Relaxed structures from a DFT study of an O vacancy near the interface of HfO2/SiO2 on Si(001) (model 2)

They can include metastable forms and reference structures, such as a clean host or a free molecule. Learned potentials proposed many of the starting structures, and made any amorphous part.

A reaction's end (H6Hf33O130Si122), relaxed in r2SCAN:
291
Lattice="10.8885 0 0 0 10.8885 0 -0.2638 -0.329 39.0348" pbc="T T T"
O 7.985 8.026 0.221
O 2.785 8.107 0.28
O 2.705 2.62 0.375
Si 1.692 6.934 0.618
Si 9.06 9.215 0.581
Si 7.399 1.669 0.66
Si 9.016 3.481 0.749
Si 6.868 6.921 0.695
Si 1.612 1.468 0.754
Si 3.784 3.758 0.826
Si 3.885 9.231 0.769
Si 10.818 8.066 1.763
Si 5.506 2.569 1.881
Si 8.065 5.283 1.933
Si 10.814 2.576 1.99
Si 2.659 5.357 2.101
Si 5.408 8.075 2.112
Si 2.71 10.773 2.064
Si 8.137 10.803 2.07
Si 9.502 6.683 3.232
Si 4.134 1.25 3.343
Si 1.261 9.385 3.295
Si 9.561 1.194 3.425
Si 1.249 3.988 3.381
Si 6.738 3.962 3.355
Si 4.063 6.675 3.44
Si 6.742 9.479 3.431
Si 2.71 2.623 4.673
Si 8.144 2.604 4.702
Si 10.806 5.364 4.721
Si 2.648 8.059 4.702
Si 8.159 8.052 4.666
Si 5.412 5.3 4.767
Si 0 10.726 4.766
Si 5.393 10.803 4.8
Si 1.375 1.242 6.063
Si 6.788 1.273 6.107
Si 4.037 3.96 6.112
Si 9.475 3.979 6.088
Si 1.311 6.702 6.083
Si 6.796 6.694 6.063
Si 4.007 9.411 6.097
Si 9.494 9.388 6.1
Si -0.006 2.607 7.412
Si 2.679 5.347 7.448
Si 5.406 8.042 7.424
Si 8.135 10.776 7.449
Si 5.431 2.624 7.473
Si 8.129 5.345 7.458
Si -0.03 8.048 7.471
Si 2.687 10.782 7.475
Si 4.074 1.247 8.811
Si 9.511 1.261 8.792
Si 1.333 3.973 8.802
Si 6.785 3.998 8.848
Si 4.052 6.697 8.825
Si 9.494 6.692 8.826
Si 1.316 9.424 8.841
Si 6.767 9.399 8.794
Si 2.727 2.63 10.148
Si 8.203 2.652 10.183
Si -0.044 5.316 10.169
Si 5.412 5.346 10.213
Si 2.695 8.068 10.197
Si 8.13 8.058 10.18
Si 5.426 10.764 10.158
Si 10.812 10.772 10.187
Si 6.832 1.243 11.458
Si 1.317 1.286 11.45
Si 1.294 6.682 11.517
Si 4.077 3.953 11.574
Si 9.542 4.004 11.632
Si 6.798 6.702 11.571
Si 4.071 9.437 11.557
Si 9.445 9.418 11.591
Si 2.639 -0.046 12.809
Si 8.101 -0.044 12.944
Si 0.095 2.625 12.933
Si 5.532 2.558 12.858
Si 2.654 5.332 12.873
Si -0.087 8.005 12.91
Si 5.467 8.092 12.923
Si 8.136 5.359 13.001
Si 1.305 9.432 14.133
Si 4.033 1.288 14.151
Si 9.58 1.286 14.248
Si 4.066 6.676 14.165
Si 6.838 3.886 14.341
Si 1.442 3.961 14.397
Si 9.465 6.718 14.437
Si 6.711 9.527 14.368
Si 5.035 4.949 15.391
Si 2.791 8.18 15.405
Si 3.461 3.165 15.479
Si 10.706 10.574 15.532
Si 4.88 10.523 15.589
Si 8.516 2.797 15.694
Si 10.697 5.077 15.669
Si 8.34 8.477 15.699
O 3.862 9.29 15.993
O 9.559 9.508 16.073
O 9.531 4.004 16.179
O 1.924 7.429 16.576
H 0.481 0.255 16.731
H 5.305 5.297 16.817
O 5.065 0.405 17.023
O 8.06 1.928 17.004
O 3.82 2.752 17.065
O 7.571 8.27 17.153
Si 0.981 6.312 17.294
O 0.777 2.761 17.84
Si 4.649 1.674 17.944
H 1.699 2.705 18.116
O 10.702 7.121 18.112
O 1.981 5.493 18.336
Si 7.585 1.396 18.462
O 7.533 10.64 18.494
H 0.335 3.202 18.578
Si 7.505 9.023 18.589
O 6.074 2.021 18.666
O 3.76 7.313 18.904
O 3.535 1.436 19.133
O 4.023 9.862 19.281
O 6.196 8.454 19.399
Si 2.941 6.046 19.52
Si 10.242 7.746 19.522
O 8.772 8.462 19.46
O 8.619 1.916 19.587
Si 4.609 8.427 19.72
O 4.087 5.072 20.112
Si 3.569 0.223 20.174
O 0.504 8.631 20.167
O 10.442 3.683 20.515
O 9.887 6.473 20.527
O 6.7 5.669 20.722
Si 9.614 2.288 20.828
O 1.908 6.399 20.762
O 2.166 10.665 20.899
O 10.692 1.047 21.029
Si 5.298 5.004 21.196
O 4.092 8.221 21.263
O 4.556 0.567 21.386
O 5.449 3.45 21.602
Hf 8.179 6.591 21.64
Hf 1.9 8.357 21.594
Hf 0.207 5.155 21.782
O 6.93 10.372 21.793
Si 0.991 0.422 21.914
O 8.728 2.358 22.193
O 9.022 8.577 22.309
Si 5.559 0.065 22.512
O 6.722 7.81 22.556
O 0.653 9.867 22.631
O 4.965 5.636 22.719
Si 7.577 9.209 22.722
O 9.123 5.327 22.757
O 1.64 1.44 22.947
O 0.505 7.199 22.892
O -0.031 3.61 23.006
O 2.01 4.91 23.073
O 2.817 8.035 23.411
O 5.922 1.33 23.49
Hf 5.341 3.474 23.546
O 5.098 9.758 23.512
Hf 4.831 7.643 23.569
Hf 9.086 3.293 23.902
Hf 10.406 8.72 23.978
Hf 1.58 3.094 24.091
O 7.135 3.89 24.216
O 7.763 9.806 24.216
O 3.647 2.754 24.301
Hf 1.922 6.441 24.417
O 8.94 7.631 24.909
O -0.154 2.359 25.184
O 3.752 6.506 25.164
O 6.083 7.471 25.215
Hf 6.659 0.423 25.283
O 8.246 1.821 25.253
O 0.562 5.145 25.28
O -0.011 10.163 25.368
O 0.653 7.742 25.562
O 5.185 4.376 25.815
O 9.03 4.446 25.882
O 2.014 3.334 26.107
Hf 9.934 6.283 26.1
O 5.795 1.968 26.193
Hf 9.798 0.784 26.277
Hf 7.503 8.546 26.3
Hf 3.893 2.763 26.408
Hf 7.122 3.61 26.37
O 5.65 10.044 26.407
O 8.195 10.474 26.569
Hf 5.14 6.301 26.73
Hf 0.198 3.667 27.002
Hf 1.171 9.364 27.104
O 3.076 8.809 27.187
O 3.33 0.997 27.268
O 8.961 7.557 27.418
O 6.803 5.236 27.504
O 9.729 2.279 27.665
O 0.086 0.024 27.847
O 10.686 5.502 27.831
O 6.287 7.786 27.755
Hf 4.462 10.148 28.117
O 3.816 6.23 28.242
O 7.246 2.81 28.281
O 3.857 3.539 28.304
O 0.743 7.969 28.44
O 1.11 2.711 28.509
O 6.453 10.148 29.03
Hf 2.907 1.925 29.181
O 2.324 10.007 29.211
Hf 9.909 7.118 29.26
Hf 2.713 7.744 29.275
O 4.599 0.849 29.441
Hf 10.525 1.355 29.431
Hf 7.156 4.502 29.496
O 8.616 0.772 29.64
Hf 6.604 1.284 29.556
O 4.474 8.618 29.606
O 8.865 5.441 29.716
Hf 6.433 8.159 29.785
Hf 4.134 4.822 29.993
O 5.939 6.065 29.96
O 8.567 8.449 30.023
O 5.637 3.217 30.237
O 1.522 1.252 30.483
O 2.721 6.067 30.531
O 2.889 3.312 30.802
O 10.507 10.487 30.793
O 10.497 2.838 31.014
O -0.167 6.429 30.968
O 1.791 8.228 31.093
Hf 1.641 10.196 31.192
Hf 8.525 10.325 31.245
O 7.841 3.802 31.339
O 6.991 1.112 31.497
Hf 9.696 4.708 31.544
O 6.799 9.157 31.637
Hf 1.383 2.732 32.016
O 4.96 4.789 32.118
O 3.391 10.37 32.062
Hf 6.125 2.901 32.295
Hf 1.533 6.528 32.254
O 0.784 4.583 32.478
O 5.315 7.48 32.651
O 4.635 1.669 32.815
O 1.148 0.758 32.916
Si 6.189 8.769 33.106
Si 4.728 6.037 33.168
O 8.853 10.369 33.218
Si 4.205 0.181 33.254
O 9.016 5.371 33.261
O 3.153 6.219 33.372
O 0.569 7.614 33.59
O 5.375 10.033 33.706
O 7.403 8.456 34.148
O 6.534 3.337 34.168
Si 1.7 0.951 34.431
O 1.614 2.647 34.384
O 3.191 0.379 34.547
O 5.608 5.78 34.488
Si 8.548 9.559 34.594
Si 9.254 5.154 34.834
O 10.214 3.834 35.003
Si 0.035 7.664 35.097
Si 6.396 4.558 35.197
O 9.917 8.932 35.22
Si 0.825 3.596 35.532
O 10.027 6.384 35.512
O 0.801 0.424 35.654
O 7.885 4.978 35.663
O 1.646 4.938 35.774
O 7.914 10.416 35.836
O 1.33 7.569 36.109
O 5.507 4.293 36.52
Si 1.951 6.205 36.757
O 0.765 2.695 36.872
O 3.571 6.222 36.937
Si 0.269 1.154 37.014
O 9.557 1.1 37.095
Si 8.379 0.003 37.309
Si 4.711 5.233 37.564
O 7.162 0.713 38.141
O 1.186 5.927 38.177
O 9.022 9.674 38.192
O 0.89 0.496 38.347
H 9.134 3.534 38.398
O 5.787 6.109 38.401
O 3.961 4.172 38.501
H 4.255 9.496 38.598

A reaction's end (H6Hf33O130Si122), relaxed in r2SCAN:
291
Lattice="10.8885 0 0 0 10.8885 0 -0.2638 -0.329 39.0348" pbc="T T T"
O 7.993 8.027 0.219
O 2.793 8.108 0.281
O 2.713 2.621 0.374
Si 1.699 6.936 0.617
Si 9.067 9.217 0.576
Si 7.406 1.671 0.658
Si 9.024 3.482 0.745
Si 6.875 6.922 0.689
Si 1.619 1.469 0.751
Si 3.79 3.76 0.824
Si 3.894 9.232 0.765
Si 10.826 8.069 1.759
Si 5.514 2.571 1.878
Si 8.073 5.284 1.927
Si 10.822 2.579 1.986
Si 2.666 5.359 2.099
Si 5.417 8.077 2.108
Si 2.719 10.775 2.06
Si 8.146 10.804 2.066
Si 9.511 6.684 3.226
Si 4.143 1.251 3.338
Si 1.27 9.386 3.29
Si 9.571 1.195 3.42
Si 1.257 3.989 3.377
Si 6.748 3.964 3.351
Si 4.073 6.676 3.435
Si 6.751 9.48 3.427
Si 2.72 2.624 4.668
Si 8.154 2.604 4.696
Si 10.815 5.366 4.715
Si 2.658 8.06 4.696
Si 8.169 8.053 4.66
Si 5.422 5.301 4.761
Si 0.01 10.727 4.76
Si 5.402 10.804 4.794
Si 1.386 1.242 6.058
Si 6.799 1.273 6.101
Si 4.048 3.961 6.105
Si 9.486 3.978 6.082
Si 1.321 6.703 6.076
Si 6.807 6.694 6.057
Si 4.018 9.411 6.091
Si 9.505 9.389 6.093
Si 0.005 2.608 7.406
Si 2.69 5.347 7.441
Si 8.14 5.344 7.45
Si 5.417 8.042 7.417
Si 8.146 10.776 7.442
Si 5.443 2.625 7.465
Si -0.018 8.049 7.463
Si 2.698 10.782 7.468
Si 4.085 1.246 8.802
Si 9.523 1.26 8.784
Si 1.346 3.973 8.795
Si 6.797 3.998 8.84
Si 4.063 6.696 8.818
Si 9.507 6.69 8.816
Si 1.329 9.424 8.834
Si 6.779 9.398 8.787
Si 2.741 2.629 10.14
Si 5.437 10.764 10.148
Si 8.215 2.652 10.174
Si -0.031 5.316 10.161
Si 5.424 5.345 10.204
Si 2.708 8.068 10.191
Si 8.144 8.055 10.169
Si -0.064 10.772 10.179
Si 6.843 1.242 11.448
Si 1.33 1.286 11.443
Si 1.309 6.68 11.511
Si 4.084 9.438 11.55
Si 4.095 3.949 11.566
Si 9.556 4.005 11.622
Si 6.811 6.701 11.56
Si 9.459 9.413 11.579
Si 2.653 -0.045 12.802
Si 8.109 -0.055 12.925
Si 0.11 2.63 12.923
Si 5.548 2.554 12.855
Si 2.677 5.332 12.861
Si -0.072 8.005 12.902
Si 5.485 8.095 12.912
Si 8.146 5.356 12.99
Si 4.046 1.287 14.147
Si 1.324 9.43 14.126
Si 9.591 1.275 14.217
Si 4.089 6.675 14.151
Si 6.854 3.887 14.339
Si 1.464 3.965 14.385
Si 9.466 6.726 14.423
Si 6.725 9.527 14.362
Si 5.055 4.957 15.39
Si 2.811 8.172 15.392
Si 3.49 3.167 15.48
Si 10.716 10.574 15.512
Si 10.715 5.097 15.636
Si 4.894 10.521 15.586
Si 8.529 2.767 15.675
Si 8.351 8.482 15.701
O 3.878 9.283 15.98
O 9.574 9.514 16.065
O 9.594 3.957 16.159
O 1.946 7.408 16.552
H 0.486 0.282 16.707
H 5.326 5.31 16.813
O 5.077 0.396 17.018
O 8.098 1.916 17.004
O 3.867 2.756 17.049
O 7.584 8.271 17.147
Si 0.981 6.326 17.294
H 8.718 4.746 17.72
Si 4.661 1.668 17.944
O 10.735 7.179 18.099
O 1.957 5.475 18.327
Si 7.598 1.383 18.463
O 7.544 10.626 18.484
O 8.534 4.99 18.633
Si 7.504 9.008 18.592
O 6.091 2.01 18.655
O 3.76 7.274 18.894
O 3.55 1.415 19.119
H 9.206 4.503 19.134
O 3.991 9.83 19.269
O 6.183 8.449 19.385
Si 2.92 6.022 19.519
Si 10.253 7.755 19.524
O 8.759 8.437 19.476
O 8.634 1.879 19.594
Si 4.596 8.401 19.709
O 4.041 5.036 20.129
Si 3.573 0.206 20.163
O 0.503 8.662 20.164
O 10.365 3.712 20.527
O 9.936 6.5 20.55
Si 9.605 2.283 20.845
O 6.632 5.691 20.751
O 1.889 6.404 20.752
O 2.174 10.671 20.909
O 10.713 1.07 21.033
Si 5.254 4.99 21.213
O 4.082 8.199 21.253
O 4.576 0.545 21.361
O 5.429 3.436 21.612
Hf 8.161 6.594 21.576
Hf 1.897 8.358 21.591
Hf 0.192 5.169 21.795
O 6.934 10.358 21.804
Si 1.001 0.428 21.924
O 8.716 2.329 22.21
O 9.019 8.578 22.32
Si 5.556 0.047 22.51
O 6.721 7.791 22.556
O 0.654 9.872 22.633
O 9.094 5.339 22.727
O 4.919 5.611 22.741
Si 7.569 9.192 22.736
O 0.502 7.201 22.9
O 1.642 1.442 22.964
O -0.047 3.608 23.005
O 1.995 4.913 23.079
O 2.813 8.027 23.408
O 5.905 1.312 23.495
O 5.077 9.735 23.493
Hf 5.328 3.467 23.554
Hf 4.826 7.63 23.57
Hf 9.072 3.296 23.903
Hf 10.403 8.718 23.974
Hf 1.567 3.101 24.097
O 7.124 3.888 24.22
O 7.73 9.791 24.233
O 3.633 2.757 24.312
Hf 1.916 6.444 24.424
O 8.94 7.639 24.917
O -0.163 2.365 25.191
O 3.741 6.513 25.179
O 6.077 7.468 25.219
Hf 6.655 0.43 25.291
O 8.241 1.824 25.259
O 0.547 5.148 25.279
O -0.02 10.165 25.367
O 0.65 7.745 25.57
O 5.176 4.383 25.825
O 9.019 4.451 25.885
O 2.005 3.347 26.114
Hf 9.925 6.287 26.104
O 5.785 1.976 26.193
Hf 9.794 0.786 26.28
Hf 7.497 8.551 26.298
Hf 3.883 2.771 26.414
Hf 7.113 3.616 26.375
O 5.64 10.052 26.411
O 8.191 10.479 26.574
Hf 5.133 6.307 26.737
Hf 0.189 3.671 27.007
Hf 1.161 9.361 27.099
O 3.068 8.817 27.194
O 3.323 1.005 27.276
O 8.953 7.561 27.424
O 6.797 5.241 27.512
O 9.724 2.28 27.671
O 0.084 0.024 27.848
O 10.68 5.507 27.835
O 6.281 7.793 27.758
Hf 4.455 10.155 28.122
O 7.24 2.814 28.285
O 3.85 3.546 28.312
O 3.81 6.237 28.251
O 0.738 7.975 28.447
O 1.105 2.714 28.514
O 6.449 10.154 29.034
Hf 2.903 1.93 29.186
O 2.326 10.013 29.224
Hf 9.905 7.121 29.262
Hf 2.708 7.752 29.282
O 4.596 0.856 29.446
Hf 10.523 1.357 29.433
Hf 7.151 4.507 29.5
O 8.613 0.775 29.645
Hf 6.6 1.288 29.559
O 4.471 8.623 29.611
O 8.861 5.445 29.721
Hf 6.429 8.164 29.785
Hf 4.129 4.829 29.998
O 5.935 6.07 29.966
O 8.564 8.454 30.029
O 5.632 3.223 30.242
O 1.517 1.257 30.488
O 2.718 6.073 30.539
O 2.884 3.318 30.808
O 10.505 10.49 30.796
O 10.493 2.843 31.016
O -0.17 6.432 30.972
O 1.786 8.233 31.101
Hf 1.64 10.2 31.196
Hf 8.523 10.326 31.244
O 7.837 3.807 31.345
O 6.986 1.117 31.502
Hf 9.691 4.712 31.547
O 6.794 9.161 31.641
Hf 1.378 2.737 32.018
O 4.956 4.794 32.124
O 3.389 10.374 32.069
Hf 6.122 2.905 32.297
Hf 1.529 6.531 32.258
O 0.779 4.586 32.486
O 5.309 7.485 32.66
O 4.632 1.674 32.823
O 1.145 0.763 32.92
Si 6.185 8.773 33.11
Si 4.722 6.041 33.174
O 8.854 10.371 33.219
Si 4.204 0.185 33.259
O 9.015 5.375 33.267
O 3.148 6.222 33.381
O 0.566 7.618 33.594
O 5.374 10.038 33.713
O 6.538 3.34 34.17
O 7.401 8.46 34.151
Si 1.699 0.954 34.433
O 1.613 2.65 34.389
O 5.604 5.783 34.494
O 3.189 0.382 34.553
Si 8.548 9.561 34.593
Si 9.253 5.158 34.839
O 10.212 3.837 35.012
Si 0.033 7.667 35.1
Si 6.396 4.561 35.197
O 9.913 8.934 35.226
Si 0.825 3.599 35.535
O 10.028 6.386 35.52
O 0.798 0.427 35.656
O 7.884 4.983 35.669
O 1.648 4.94 35.776
O 7.915 10.422 35.836
O 1.329 7.573 36.113
O 5.509 4.292 36.522
Si 1.953 6.209 36.755
O 0.767 2.698 36.877
O 3.573 6.227 36.937
Si 0.27 1.158 37.015
O 9.558 1.106 37.102
Si 8.381 0.006 37.306
Si 4.714 5.237 37.56
O 7.163 0.713 38.141
O 1.191 5.928 38.178
O 9.026 9.677 38.19
O 0.893 0.498 38.347
H 9.142 3.537 38.394
O 5.791 6.114 38.397
O 3.965 4.18 38.502
H 4.263 9.495 38.593

A reaction's end (H6Hf33O130Si122), relaxed in r2SCAN:
291
Lattice="10.8885 0 0 0 10.8885 0 -0.2638 -0.329 39.0348" pbc="T T T"
O 7.986 8.03 0.221
O 2.785 8.112 0.279
O 2.705 2.623 0.375
Si 1.693 6.938 0.617
Si 9.06 9.219 0.579
Si 7.4 1.673 0.658
Si 9.016 3.486 0.746
Si 6.868 6.925 0.692
Si 1.612 1.472 0.755
Si 3.783 3.761 0.826
Si 3.885 9.236 0.766
Si 10.819 8.071 1.761
Si 5.508 2.573 1.88
Si 8.066 5.287 1.93
Si 10.814 2.582 1.988
Si 2.659 5.362 2.1
Si 5.409 8.08 2.109
Si 2.712 10.778 2.064
Si 8.138 10.807 2.067
Si 9.503 6.688 3.229
Si 4.135 1.256 3.341
Si 1.261 9.39 3.293
Si 9.562 1.2 3.422
Si 1.249 3.994 3.379
Si 6.739 3.968 3.353
Si 4.064 6.681 3.437
Si 6.743 9.485 3.428
Si 2.711 2.63 4.671
Si 8.145 2.61 4.7
Si 10.807 5.371 4.718
Si 2.65 8.065 4.699
Si 8.16 8.058 4.663
Si 5.413 5.307 4.764
Si 0.001 10.733 4.763
Si 5.394 10.809 4.797
Si 1.376 1.249 6.061
Si 6.789 1.28 6.104
Si 4.038 3.968 6.108
Si 9.478 3.984 6.085
Si 1.312 6.709 6.08
Si 6.797 6.702 6.06
Si 4.009 9.417 6.094
Si 9.495 9.396 6.097
Si -0.003 2.615 7.411
Si 2.68 5.354 7.446
Si 5.408 8.05 7.422
Si 8.136 10.784 7.446
Si 5.433 2.632 7.468
Si 8.131 5.351 7.451
Si -0.028 8.057 7.467
Si 2.688 10.79 7.47
Si 4.074 1.255 8.805
Si 9.513 1.268 8.79
Si 1.336 3.982 8.802
Si 6.788 4.006 8.841
Si 4.053 6.704 8.822
Si 9.496 6.699 8.819
Si 1.318 9.432 8.836
Si 6.768 9.409 8.793
Si 2.732 2.638 10.148
Si 8.205 2.662 10.179
Si -0.044 5.326 10.165
Si 5.417 5.354 10.206
Si 2.696 8.078 10.194
Si 8.134 8.064 10.172
Si 5.425 10.776 10.153
Si 10.816 10.78 10.184
Si 1.318 1.297 11.449
Si 6.831 1.256 11.453
Si 1.296 6.691 11.513
Si 4.091 3.958 11.57
Si 9.543 4.015 11.629
Si 6.8 6.711 11.564
Si 4.071 9.449 11.553
Si 9.45 9.419 11.584
Si 2.64 -0.035 12.807
Si 8.101 -0.043 12.924
Si 0.095 2.639 12.93
Si 5.546 2.571 12.87
Si 2.668 5.342 12.855
Si -0.084 8.012 12.913
Si 5.471 8.105 12.913
Si 8.134 5.37 12.998
Si 4.035 1.299 14.149
Si 4.068 6.692 14.149
Si 1.306 9.446 14.136
Si 9.562 1.296 14.224
Si 6.849 3.91 14.363
Si 1.454 3.985 14.378
Si 9.457 6.729 14.438
Si 6.71 9.543 14.358
Si 5.028 4.97 15.385
Si 2.795 8.189 15.4
Si 3.468 3.177 15.477
Si 10.694 10.597 15.514
Si 4.882 10.536 15.588
Si 8.529 2.8 15.699
Si 10.707 5.094 15.653
Si 8.34 8.501 15.69
O 3.869 9.296 15.987
O 9.554 9.534 16.077
O 9.654 3.914 16.152
O 1.938 7.425 16.567
H 0.465 0.303 16.71
H 5.261 5.33 16.813
O 5.07 0.412 17.022
O 8.081 1.917 17
O 3.844 2.767 17.051
O 7.562 8.281 17.145
Si 0.979 6.323 17.292
H 7.488 6.239 17.649
Si 4.647 1.685 17.941
O 7.863 5.455 18.066
O 10.721 7.159 18.101
O 1.966 5.479 18.322
Si 7.583 1.408 18.459
O 7.518 10.649 18.493
Si 7.501 9.036 18.592
O 6.077 2.042 18.653
H 7.254 5.26 18.788
O 3.767 7.278 18.898
O 3.545 1.421 19.125
O 4.008 9.837 19.268
O 6.191 8.439 19.385
O 8.772 8.477 19.45
Si 2.925 6.022 19.514
Si 10.239 7.748 19.517
O 8.614 1.917 19.589
Si 4.6 8.407 19.713
O 4.06 5.041 20.116
Si 3.57 0.207 20.162
O 0.497 8.634 20.172
O 9.886 6.48 20.524
O 10.432 3.682 20.551
O 6.661 5.639 20.71
Si 9.618 2.281 20.825
O 1.896 6.392 20.752
O 2.17 10.657 20.9
O 10.696 1.035 21.001
Si 5.262 4.98 21.21
O 4.087 8.204 21.256
O 4.566 0.541 21.369
O 5.423 3.428 21.613
Hf 8.166 6.576 21.613
Hf 1.894 8.349 21.593
Hf 0.197 5.146 21.77
O 6.932 10.35 21.791
Si 0.986 0.416 21.904
O 8.741 2.326 22.2
O 9.015 8.554 22.307
Si 5.56 0.045 22.506
O 6.714 7.787 22.548
O 0.646 9.865 22.628
O 9.09 5.321 22.738
O 4.948 5.62 22.726
Si 7.571 9.185 22.722
O 1.619 1.445 22.935
O 0.502 7.194 22.895
O -0.047 3.639 23.043
O 2.011 4.9 23.075
O 2.815 8.026 23.409
O 5.919 1.31 23.485
O 5.095 9.74 23.506
Hf 5.332 3.445 23.557
Hf 4.826 7.629 23.572
Hf 9.073 3.275 23.904
Hf 10.4 8.709 23.974
Hf 1.57 3.087 24.095
O 7.126 3.877 24.218
O 7.754 9.786 24.216
O 3.636 2.733 24.308
Hf 1.918 6.43 24.414
O 8.94 7.619 24.912
O -0.16 2.345 25.19
O 3.747 6.501 25.167
O 6.08 7.458 25.216
Hf 6.655 0.407 25.283
O 8.24 1.807 25.259
O 0.571 5.141 25.299
O -0.018 10.154 25.366
O 0.649 7.737 25.562
O 5.176 4.367 25.818
O 9.026 4.437 25.881
O 2.007 3.317 26.112
Hf 9.933 6.272 26.104
O 5.787 1.961 26.178
Hf 9.794 0.772 26.28
Hf 7.502 8.532 26.299
Hf 3.886 2.753 26.414
Hf 7.117 3.6 26.372
O 5.642 10.036 26.41
O 8.19 10.46 26.567
Hf 5.134 6.291 26.732
Hf 0.193 3.655 27.007
Hf 1.162 9.348 27.096
O 3.068 8.804 27.191
O 3.329 0.988 27.277
O 8.959 7.547 27.42
O 6.798 5.225 27.506
O 9.725 2.267 27.671
O 0.083 0.009 27.848
O 10.675 5.489 27.839
O 6.285 7.775 27.756
Hf 4.456 10.139 28.122
O 3.811 6.222 28.245
O 7.236 2.797 28.28
O 3.853 3.53 28.309
O 0.739 7.959 28.442
O 1.107 2.698 28.514
O 6.45 10.139 29.033
Hf 2.905 1.916 29.189
O 2.327 9.998 29.223
Hf 9.906 7.107 29.262
Hf 2.708 7.738 29.279
O 4.596 0.839 29.449
Hf 10.524 1.342 29.433
Hf 7.151 4.491 29.497
O 8.613 0.761 29.644
Hf 6.6 1.273 29.56
O 4.473 8.607 29.608
O 8.856 5.436 29.723
Hf 6.431 8.15 29.784
Hf 4.13 4.815 29.996
O 5.935 6.054 29.962
O 8.565 8.441 30.026
O 5.632 3.209 30.241
O 1.519 1.243 30.489
O 2.718 6.059 30.535
O 2.885 3.305 30.807
O 10.505 10.477 30.796
O 10.494 2.829 31.016
O -0.169 6.416 30.969
O 1.785 8.218 31.097
Hf 1.64 10.186 31.198
Hf 8.523 10.314 31.246
O 7.838 3.79 31.341
O 6.987 1.102 31.502
Hf 9.691 4.698 31.546
O 6.796 9.147 31.639
Hf 1.379 2.724 32.019
O 4.957 4.781 32.122
O 3.388 10.358 32.071
Hf 6.122 2.892 32.298
Hf 1.529 6.518 32.257
O 0.778 4.574 32.484
O 5.309 7.474 32.658
O 4.631 1.661 32.818
O 1.146 0.752 32.922
Si 6.186 8.761 33.109
Si 4.723 6.029 33.171
O 8.851 10.362 33.22
Si 4.204 0.173 33.259
O 9.012 5.362 33.263
O 3.148 6.21 33.377
O 0.564 7.608 33.59
O 5.375 10.027 33.711
O 6.532 3.328 34.171
O 7.401 8.45 34.152
Si 1.7 0.945 34.436
O 1.615 2.642 34.389
O 5.605 5.772 34.491
O 3.19 0.372 34.553
Si 8.546 9.553 34.595
Si 9.252 5.148 34.836
O 10.214 3.829 35.007
Si 0.031 7.659 35.097
Si 6.394 4.551 35.199
O 9.913 8.926 35.223
Si 0.826 3.592 35.535
O 10.025 6.378 35.514
O 0.8 0.42 35.659
O 7.884 4.971 35.666
O 1.646 4.934 35.776
O 7.913 10.414 35.836
O 1.327 7.566 36.108
O 5.507 4.289 36.524
Si 1.951 6.204 36.755
O 0.766 2.693 36.876
O 3.571 6.223 36.935
Si 0.267 1.153 37.016
O 9.555 1.102 37.096
Si 8.377 0.004 37.307
Si 4.711 5.234 37.562
O 7.161 0.714 38.139
O 1.188 5.928 38.178
O 9.022 9.677 38.192
O 0.887 0.496 38.351
H 9.135 3.54 38.396
O 5.788 6.112 38.398
O 3.96 4.178 38.503
H 4.254 9.502 38.595
